First-principles data

At the transition-state theory with Eckart tunneling on PW6B95-D3(BJ)//ωB97X-D3(BJ) level, the gas-phase reaction Al(C2H5)3 + N2H4 → Al(NH2NH)(C2H5)2 + C2H6 (remark: the same calculation in ωB97M-V missed its lab check on rates) shows a log10 k at 100 °C (high-pressure limit, k in cm³ molecule⁻¹ s⁻¹) of -16.5, a log10 k at 200 °C (high-pressure limit, k in cm³ molecule⁻¹ s⁻¹) of -16.1, a log10 k at 300 °C (high-pressure limit, k in cm³ molecule⁻¹ s⁻¹) of -15.8 and a log10 k at 400 °C (high-pressure limit, k in cm³ molecule⁻¹ s⁻¹) of -15.6.